Computed values

[ωB97X-D3(BJ)] gas-phase oxidative addition of GeH4 to W(CO)5 to form WH(GeH3)(CO)5: Hirshfeld charge of W in the first reactant = 0.13 e, length of the germanium–hydrogen bond that reacts in the second reactant = 1.53 angstrom, Mayer bond order of the reacting Ge-H bond in the second reactant = 0.96, net atomic charge of Ge in the second reactant from Hirshfeld analysis = 0.24 e
[DFT-r2SCAN] indium nitride (InN) [P63mc, hexagonal], WZ, (0001)[1-100] shear loading, other σ_ij = 0: change in volume when sheared to 21% strain = -1.6 %, change in volume when sheared to 24.5% strain = -2.3 %, change in volume when sheared to 28% strain = -3.1 %, change in volume when sheared to 31.5% strain = -4.0 %, change in volume when sheared to 33.5% strain = -4.5 %, change in volume when sheared to 35% strain = -5.0 %
[DD-PBE0 on HSE06 geometries] wurtzite AlN [P63mc], Hf on Al's site, charge 0, spin 1/2, about Cs symmetry, nucleus: N with 3 Al at 1.87 to 1.90 Å and 1 Hf at 2.10 Å, 2.1 Å from the atom with the most spin (remark: rough, as it's sensitive to the k-mesh): isotropic ¹⁴N hfcc = 4.60 MHz, ¹⁴N dipolar HFCC A_dip (A∥ = A_iso + 2A_dip) = 1.33 MHz
[DFT-HSE06] 4H-SiC [P63mc], Cl on C's site next to P on Si's site, 4H polytype, charge -1, spin 1/2, on the hexagonal site of C and the quasi-cubic site of Si, about C1 symmetry, nucleus: Si with 4 C at 1.88 to 1.90 Å, 2.67 Å from the atom with the most spin (remark: the isotropic part lacks core polarization): weakest principal silicon-29 hyperfine coupling = -0.78 MHz, middle principal silicon-29 HFC value by magnitude = -0.92 MHz, ²⁹Si A-tensor eigenvalue of greatest magnitude = -6.64 MHz
[optB88-vdW//rev-vdW-DF2] AlH(CH3)2* ⟶ AlH(CH3)* + CH3* on Al/Sc-terminated Al3Sc(111) with an I areal density of 5.2 atoms per nm², surface cell area 1.16 nm² (remark: this method puts whole depositions too far uphill; an adsorbed state may be short-lived): surface reaction energy ΔE, each adsorbate in its own cell = 0.01 eV
[DFT-r2SCAN] an extra La atom in amorphous ZrSiO4, charge +3, mean over cells' lowest sites (remark: a learned potential made the glass): electrons lost by La according to Bader charge analysis = 2.30 e, total spin magnetic moment = 0.0 μB
[BEEF-vdW on rev-vdW-DF2 geometries] unpassivated (110) face of rutile-structured SnO2, ordered monolayer of the amine C8H19N (R-NH2 → RNH2*, R = octyl) (remark: this kind of calculation missed its lab check; sensitive to the slab's thickness; at one density or more, not every molecule is bonded to the surface): grafting density σ with minimum energy per molecule (σ = 2.33, 3.11 or 4.66) = 2.33 molecules/nm²
[HSE06 ΔSCF on r2SCAN+rVV10 geometries] aminated monoclinic HfO2(001) with 3.8 × 10¹⁴ cm⁻² bridging NH2 and 3.8 × 10¹⁴ cm⁻² bridging OH, C atom (in C4F5; bonded to 2 C, and to O of the surface) of reacted hexafluorobutadiene (split into C4F5 (on O) and F (on Hf)), at a coverage of 0.95/nm² (remark: its lab check passed, but had no case like this; the surface is metastable, as it has a lower form; other products may be lower): C 1s core ionization energy (relative to the vacuum level of the surface with no adsorbate, calibrated using one experimental peak) = 291.24 eV